formula; space group; system; theory; remark; maximum zone-center phonon frequency (no LO-TO splitting) [cm⁻¹]
Al₃BN₄; P-43m; at 6 GPa; PBEsol; without LO-TO splitting; 776
HgCaC₄N₄S₄; I-4; -; r²SCAN; without LO-TO splitting; 2167
Hg₂SeTe; P3m1; +2.25% uniaxial strain along [1-100]; Stillinger-Weber (force field); without LO-TO splitting; 206
In₃GaP₃As; Cm; -1.2% biaxial strain in the (001) plane; r²SCAN; without LO-TO splitting; 360
In3AlAs2Sb2; P3m1; +1% uniaxial strain along [0001]; PET-OMAD-S (machine-learned potential); without LO-TO splitting; 329
KGaTe2; I4/mcm; -; HSE06; without LO-TO splitting; 230
MgCN₂; R-3m; -; r²SCAN; without LO-TO splitting; 2141
Sr₂IrCd; Cm; +1.5% biaxial strain in the (001) plane; MACE-MPA-0 (machine-learned potential); without LO-TO splitting; 155
Cs₂KRbCa₄Sb₄; I4mm; -1.5% uniaxial strain along [100], other dimensions held; PBEsol; without LO-TO splitting; 227
MgGeN₂; R3m; +1% uniaxial strain along [0001], other dimensions held; r²SCAN; without LO-TO splitting; 829
BiInSe₂; R-3m; -; PBEsol; without LO-TO splitting; 129
CoNiGe₄; R-3m; -; MACE-MPA-0 (machine-learned potential); without LO-TO splitting; 212
Ir2SbAsSe2; P21; -; r²SCAN; without LO-TO splitting; 261
Y₃GaAlN₅; R3m; on the lattice of In3GaAlN5; PBEsol; without LO-TO splitting; 841
Cs₂KMoBr₆; Fm-3m; on the lattice of Cs2KMoCl6; PBEsol; without LO-TO splitting; 275
Ti3C2N; P-3m1; on the lattice of Zr3C2N; MACE-MPA-0 (machine-learned potential); without LO-TO splitting; 498